1. amorphous Al0.68La0.32O1.5: r2SCAN+rVV10 (remark: a learned potential made the glass) high-frequency dielectric constant 3.31, static dielectric constant ε_0 13.7
2. amorphous As–Te–Se (50 at.% As, 40 at.% Te and 10 at.% Se): r2SCAN+rVV10 (remark: a learned potential made the glass) high-frequency dielectric constant 16.0, static dielectric constant ε_0 25.2
3. amorphous Al0.47Hf0.36La0.17O1.68: r2SCAN+rVV10 (remark: a learned potential made the glass) high-frequency dielectric constant 3.59, static dielectric constant ε_0 14.9
4. amorphous Ge0.11Sb0.43Te0.21Se0.25: r2SCAN+rVV10 (remark: a learned potential made the glass) high-frequency dielectric constant 18.2, static dielectric constant ε_0 40.5